Computed values

the gas-phase ion-pair formation e⁻ + Ru(CO)4(NH3) → Ru(CO)4⁻ + NH3⁺ + e⁻ / ωB97M-V//ωB97X-D3(BJ) (remark: not checked against measurements; far from the other functionals) / thermochemical threshold at 0 K 9.31 eV
amorphous In-Ga-Zn oxide (In:Ga:Zn = 3:1:1), O atom (bonded to 2 In and 1 Ga; 2.73 Å from the defect) at an O vacancy (charge 0; the missing O was bonded to 3 In and 1 Ga; nearest metals In at 2.1 Å, In at 2.1 Å, Ga at 2.2 Å, In at 2.4 Å and In at 2.6 Å) / LAK on r²SCAN geometries (remark: such values missed their lab check; a learned potential made the glass; it may ionize in a larger cell; the sign means little, as η is near 1) / ¹⁷O quadrupole coupling C_Q (eQV_zz/h) -3.75 MHz
amorphous In-Ga-Zn oxide (In:Ga:Zn = 4:2:3), O atom (bonded to 3 In at 2.08 to 2.16 Å), defect-free, quenched sample 3 / r²SCAN with semicore states (remark: such values missed their lab check; a learned potential made the glass; the sign means little, as η is near 1) / ¹⁷O quadrupole coupling C_Q (eQV_zz/h) 3.71 MHz
gas-phase dissociative ionization e⁻ + Ge(CH2Ph)Cl3 → GeCl3 + CH2Ph⁺ + 2 e⁻ / B2GP-PLYP-D3(BJ)//ωB97X-D3(BJ) (remark: not checked against measurements) / thermochemical threshold at 0 K 10.05 eV
amorphous HfO2 with 6.7 OH per nm², reaction C3H7Cl2OSi* + H2O → C3H8Cl2OSi + OH* at a full inhibitor layer of trichloro(propyl)silane (bound by Si(nPr)Cl3 + H* → SiC3H7Cl2* + HCl; 2.5 per nm²), 1.19 nm² cell / r²SCAN+rVV10 (remark: this method missed its lab check on layers' densities and losses; one patch of a glass that a learned potential made) / energy barrier with respect to the adsorbed state 1.06 eV / transition-state energy referenced to the reactants at infinite separation 0.24 eV / ΔE<sub>rxn</sub> (separated reactants → adsorbed products) 0.10 eV / reaction energy from the separated reactants to the separated products 0.94 eV / reaction energy for desorption of the gaseous product 0.83 eV
Cu (Fm-3m), substitutional W dopant / LAK + defect scattering theory / residual resistivity per atomic percent in the dilute limit 17.6 μΩ cm per at.%
the gas-phase reaction SnH3(NEt2) → SnH2(NEt2) + H / ωB97M(2)//PBE0-D3(BJ) / bond-breaking enthalpy at 298 K 300.8 kJ mol⁻¹
CoSi<sub>2</sub> (Fm-3m), CaF2-type, under pure shear stress on (001) along [110] / r2SCAN meta-GGA (remark: the structure may change to another form before the highest stress; past the first instability in r2SCAN) / lowest phonon frequency at 14.9% shear strain (small-supercell wavevectors, translational modes excluded, negative if imaginary) -1.77 THz / lowest phonon frequency at 21% shear strain (small-supercell wavevectors, translational modes excluded, negative if imaginary) -2.67 THz / lowest phonon frequency at 35% shear strain (small-supercell wavevectors, translational modes excluded, negative if imaginary) -4.55 THz
4H-SiC, Co at an interstitial site, 4H polytype, charge +1, spin 1, about C3v symmetry, nucleus: Si with 4 C at 1.81 to 1.98 Å and 1 Co at 2.12 Å, 2.12 Å from the atom with the most spin, mean of 3 alike / DD-PBE0 on HSE06 geometries / Voronoi spin population of the atom 0.009 electrons
gas-phase ion-pair formation e⁻ + RhCp(C2H4)2 → Rh(C2H4)2⁺ + Cp⁻ + e⁻ / ωB97M-V//ωB97X-D3(BJ) (remark: not checked against measurements; a ground state's spin is unsure) / thermochemical threshold at 0 K 8.51 eV
surface reaction BCl<sub>2</sub>_ads → BCl_ads + Cl_ads on Ru(0001) with 23.6 × 10¹⁴ cm⁻² of preadsorbed B, 1.02 nm² surface supercell / harmonic transition-state theory on RPBE//rev-vdW-DF2 (remark: the surface itself rearranges; the layer has a lower arrangement that the search missed; the barrier may be too high, as the path starts above the reactants' lowest state; the layer rearranges into a lower form than its reference; the search may have missed a lower arrangement of the layer) / log10 of the backward rate constant in site⁻¹ s⁻¹ at 300 °C and unit coverages -0.2
W (110), bare, reaction Hf(MeCp)2Me(OMe) → C14H19HfO* + H* (by C-H scission; Hf(MeCp)2Me(OMe) = methoxo(methyl)bis(methylcyclopentadienyl)hafnium) at a full inhibitor layer of butanethiol (bound by BuSH → C4H9* + S* + ½ H2; 2.7 per nm²), at a gas pressure of 10 Pa, in a 1.48 nm² simulation cell / transition-state theory on optB88-vdW//r²SCAN+rVV10 (remark: not checked against measurements; with estimated vibrations) / activation energy of the reaction from the adsorbed state, from the local Arrhenius slope at 250 °C 1.02 eV / log10(k/s⁻¹) from the adsorbed state at 250 °C 0.8 / log10 of the reverse rate constant in s⁻¹ at 250 °C 6.5 / log10 of the reaction probability at 250 °C -8.2